Calculated properties

With WC, we obtain for trigonal ZnCd5Se6 [No. 157] an excess enthalpy over a mechanical mixture of P63mc CdSe and P63mc ZnSe of 2.799 meV per atom.
With PET-MAD-S 1.6 (machine-learned potential), we obtain for tetragonal Ba2SrAu [No. 123] (remark: without LO-TO splitting) a highest Γ-point phonon frequency of 85 cm^-1.
With hybrid DFT (HSE06), we obtain for ferruccite (sodium tetrafluoroborate) [No. 63] (P = 4.5 GPa) a calculated band-gap energy of 10.9 eV.
With DFT (PBEsol), we obtain for hexagonal Ga2Sb [No. 194] (uniaxially strained by +1.2% along [0001]) a mean atomic volume of 21 Å³/atom.
With r2SCAN+D3(BJ), we obtain for Hg4SeTe3 [P3m1] a formation energy per atom of -0.2 eV/atom.
With DFT (PBEsol), we obtain for tetragonal BeHgGeTe4 [No. 82] a formation energy per atom of -0.1 eV/atom.
Calculations on orthorhombic Ta4Cu [No. 69] with DFT (LDA) yield a density of electronic states g(E) within roughly 0.2 eV on either side of the Fermi level of 1.012 states/eV per atom.
Calculations on orthorhombic BaCaSi [No. 62] with MS-PBEl yield a calculated minimum direct band gap of 0.449 eV.
Measurements on GeO2 (P42/mnm) find a band gap of 4.68 eV (rutile). With hybrid DFT (HSE06), we obtain for rutile germanium dioxide (remark: doubtful: two programs disagree under PBEsol) a calculated band-gap energy of 3.8 eV.
Calculations on hexagonal Pd5In [No. 187] (using the Ag5In cell parameters) with DFT (r2SCAN) yield a density of electronic states g(E) within roughly 0.2 eV on either side of the Fermi level of 1.614 states/eV per atom, a free-carrier plasma energy averaged over all directions of 4.164 eV, an unscreened plasma energy in the basal plane of 4.476 eV, an intraband plasma frequency ωp (E ∥ c) of 3.458 eV, a ρ0λ averaged over transport directions of 10.27 10⁻¹⁶ Ω m² and an in-plane ρλ product of 8.493 10⁻¹⁶ Ω m².
Calculations on rhombohedral K2LiSb [No. 160] with PET-MAD-S 1.6 (machine-learned potential) yield an elastic stiffness c44 of 11.71 GPa, a Poisson's ratio (Voigt–Reuss–Hill average) of 0.167, a polycrystalline longitudinal elastic wave velocity vl of 3.361 km s⁻¹, a transverse sound velocity vt of the polycrystalline aggregate of 2.125 km s⁻¹ and a Debye temperature from elastic constants of 216.0 K.
With MACE-MPA-0 (machine-learned potential), we obtain for cubic CdSc3N [No. 221] a formation energy per atom of -1.0 eV/atom.
With DFT (PBEsol), we obtain for cubic Ti2Ru6B [No. 225] a calculated band-gap energy of 0.0 eV.
With PBEsol+D3, we obtain for rhombohedral ZnInAsSe [No. 160] (biaxial ε∥ = -1%, (0001) plane) a mean atomic volume of 25 Å³/atom.
With DSH, we obtain for RaPH [R3m] a calculated band-gap energy of 2.2 eV.
Calculations on triclinic PbB2ZrSO5 [No. 1] with DFT (PBEsol) yield a static dielectric constant ε0 of 19.